NiPt (11-20) surface (R-3m), 8.0 Å thick film
functional: DFT (PBEsol)
γ_surf: 2.43 J/m2

Mg2Zn3O5 (Cm), neutral Mg-on-Zn antisite (site 1 of 3), 30-atom cell
functional: DFT (r2SCAN)
calculated largest energy gap near the Fermi level: 2.276 eV
calculated energy separation between the highest filled and lowest empty states: 2.276 eV
lab value: Zn0.6Mg0.4O (alloy, wurtzite, P63mc): optical gap = 4.35 eV (film, 298 K, approximate, excitonic absorption edge, barrier layers, optical transmittance)

GeCrTe3 (R-3), free-standing 2D crystal, 2 monolayers
functional: rev-vdW-DF2
nearest-neighbor distance averaged over all atoms: 2.608 Å
vertical distance between the top and bottom atoms: 10.26 Å
mean interlayer spacing ⟨d⟩: 6.828 Å

GaAl2Sb3 (010) surface (Imm2), 19.8 Å thick film
functional: HSE06@PBE
ionisation energy: 5.00 eV

LiMg2Ga (Fm-3m), substitutional In on the Li site, 1/8 substitution
functional: optB88-vdW
remark: doubtful: the k-mesh, or the interpolation on it, may be too coarse
N(E) within ~0.4 eV of EF: 0.236 states/eV per atom

ordered Cd0.25Hg0.75Te (P-43m)
functional: DFT (PBE)
remark: doubtful: it includes the strain energy of another functional's geometry
enthalpy of mixing ΔH_mix from the F-43m end members HgTe and CdTe: 3.257 meV/atom

Ga4B2P5Sb (P3m1), substitutional Zn on the Ga site (site 2 of 4), 1/16 substitution
functional: DFT (r2SCAN)
remark: doubtful: it includes the strain energy of another functional's geometry
substitution energy: 0.18 eV

Al5PAs3Sb (010) surface (Imm2), 8.2 Å thick film
functional: PBE+D3(BJ)
ionisation energy: 4.90 eV